crystal; space group; system; functional; remark; result
C-type Y2O3; -; Al_{Y} defect, charge +1, spin 1/2, on the Y site with 6 O at a mean 2.28 Å, about C1 symmetry, nucleus: Al with 4 O at 1.82 to 1.88 Å, part of the defect, 2.89 Å from the atom with the most spin; r2SCAN on HSE06 geometries; -; "²⁷Al quadrupolar coupling constant 3.32 MHz; Voronoi spin population of the atom -0.006 electrons"
BN; F-43m; Sc_{B} defect, charge 0, atom: N with 3 B at 1.51 Å and 1 Sc at 1.89 Å, 1.9 Å from the defect; r2SCAN; -; "ground-state Bader charge of N -2.11 e; change in N Bader charge relative to the perfect crystal 0.08 e"
cubic indium arsenide; F-43m; Br substitutional on As, charge state +2, free-carrier scattering neglected, defect concentration 1 × 10²⁰ cm⁻³; PBEsol (partly with r2SCAN force constants) + T-matrix and Boltzmann transport; "the same calculation in r2SCAN missed its lab check on dopants that give free carriers; the defect's scattering is probably a little low; the host's gap nearly or wholly closes in this functional"; lattice thermal conductivity at 300 K with defect scattering from force-constant changes only 11.9 W/m·K
(NH2 + H)/AlN(10-10) at full coverage (one NH2 atop each surface Al, one H atop each surface N); -; band of the antisymmetric N-H stretch of hydrogen-bonded NH2 bonded to Al (2 modes per cell) at the reacting site after the step N-H* + N-Hf(NH2)3* → (N)2Hf(NH2)2* + NH3 (earlier: HfCl4 binds at N-H and loses Cl as HCl, then NH3 replaces the grafted group's Cl with NH2, releasing HCl (three times)), 0.9 nm² surface cell; PBEsol; "not checked against measurements; the product may have lower forms; rough, from few k-points"; sum of the two in-plane components of the infrared intensity per cell 94 km/mol
interstitial oxygen near the interface between Si2N2O and Si(001); -; 4.4 Å inside a-Si2N2O from interface 1, Si coordination number 2 (q = 0) and 3 (q = -2); HSE06; "one site in one model; one charge is only metastable; includes a wider rearrangement of the stack; not converged with the cell's size; this method missed its lab check; includes rebonding"; ΔQ (0/-2) 14.4 amu^½ Å
gas-phase ligand exchange NiCp(NO) + Al(CH3)3 → Ni(CH3)(NO) + Al(CH3)2Cp; -; -; r2SCAN-D4//ωB97X-D3(BJ); "not checked against measurements; spin-contaminated"; enthalpy change of the reaction at 298 K 171.1 kJ mol⁻¹
wurtzite ZnO; P63mc; Rh on Zn's site, charge +1, spin 1, about C3v symmetry, nucleus: O with 3 Zn at 1.98 Å and 1 Rh at 2.08 Å, 2.08 Å from the atom with the most spin; DD-PBE0 on HSE06 geometries; -; "¹⁷O Fermi contact term 0.87 MHz; ¹⁷O dipolar hyperfine coupling T (A∥ = a_iso + 2T) 1.09 MHz; eQV_zz/h at the ¹⁷O nucleus -2.65 MHz; Voronoi spin population of the atom -0.024 electrons"
[Mn(C2H5O7P2)(OH)(H2O)3]⁻(aq); -; "octahedral, quintet, ligand bound by 2 phosphoryl O, protonated at alcohol O and phosphoryl O; ligand, in any protonation state: 1-hydroxyethane-1,1-diphosphonate"; ωB97M-V/SMD//B3LYP-D4 with 12 explicit outer waters; -; summed IAO partial charge of the outer waters -0.16 e
gaseous SnH(NH2)3; -; name: triamidohydridotin; binary-encounter-Bethe (BEB) theory on G0W0 levels//ωB97X-D3(BJ); not checked against measurements; electron energy E_max at peak ionization cross section 71 eV
the gas-phase protolysis TaF5 + CH3CH2OH → Ta(CH3CH2O)F4 + HF; -; -; ωB97M-V//ωB97X-D3(BJ); this method missed its lab check on transition metals' reaction enthalpies; "enthalpy change of the reaction at 298 K 5.2 kJ mol⁻¹; reaction Gibbs free energy (T = 100 °C, p = 1 bar) 7.9 kJ mol⁻¹; reaction Gibbs free energy (T = 200 °C, p = 1 bar) 9.6 kJ mol⁻¹; reaction Gibbs free energy (T = 300 °C, p = 1 bar) 11.3 kJ mol⁻¹; reaction Gibbs free energy (T = 400 °C, p = 1 bar) 13.0 kJ mol⁻¹"
reaction Al(C2H5)Cl* → AlCl* + C2H5* on Al/Cu-terminated η2-CuAl(001) (axes b < c < a); -; -; harmonic transition-state theory on optB88-vdW//rev-vdW-DF2; the same calculation in rev-vdW-DF2 missed its lab check on barriers; "log10(k_1/s⁻¹), forward step, T = 200 °C 6.3; log10(k_1/s⁻¹), forward step, T = 300 °C 7.4; log10(k_1/s⁻¹), forward step, T = 400 °C 8.1; log10 of the backward rate constant in site⁻¹ s⁻¹ at 300 °C and unit coverages 7.3"
amorphous Ga-Zn mixed oxide with a molar Ga-to-Zn ratio of 1:1; -; "O atom (bonded to 1 Ga and 3 Zn; 3.12 Å from the defect) at an O vacancy with one H 2.2 Å away (charge -1; as H on metal; the missing O was bonded to 1 Ga and 3 Zn; the metals nearest to the vacant site are Zn at 1.5 Å, Zn at 1.9 Å, Zn at 2.1 Å, Ga at 2.3 Å and Ga at 3.4 Å)"; r2SCAN; "such values missed their lab check; a learned potential made the glass; the structure isn't a minimum in HSE06; metals trap two of the electrons; the sign means little, as η is near 1"; "¹⁷O C_Q -2.03 MHz; asymmetry η_Q of the quadrupole coupling tensor 0.93"